At the CCSD(T)//ωB97X-D3(BJ) level, the gas-phase ion-pair formation e⁻ + ScCl2(OEt) → ScCl2⁻ + OEt⁺ (rearranged) + e⁻ (remark: not checked against measurements; spin-contaminated) shows a thermochemical threshold at 0 K of 10.08 eV.
According to rev-vdW-DF2, Al(C$_{2}$H$_{5}$)Cl$_{2}$* → Al(C$_{2}$H$_{5}$)Cl* + Cl* on Al/Co-terminated CoAl(110) (remark: this method missed its lab check; the saddle is mainly another motion than the bond's breaking) has an intrinsic activation energy of the surface step, from the adsorbed reactant of 0.01 eV and a transition-state level on the energy profile, with the gas-phase reactant as zero of -1.86 eV.
According to HSE06 hybrid DFT, Ti$_{\mathrm{i}}$ in c-boron nitride (remark: a lower state may be missing; not converged with the cell's size; less sure for a partly filled d or f shell; a charge may not be stable; the host's gap may be too narrow; this method missed its lab check) has a (0/+) defect level above the top of the valence band of 3.14 eV and a (0/+) defect level below the bottom of the conduction band of 2.65 eV.
According to r2SCAN meta-GGA, chromium interstitial migration in InGaZnO$_{4}$ (IGZO) (P2/m, monoclinic) (with its cations ordered, path: the lowest for long-range travel along one line, charge +3) (remark: depends on the cell's size; not checked against measurements) has a diffusion energy barrier of 1.29 eV.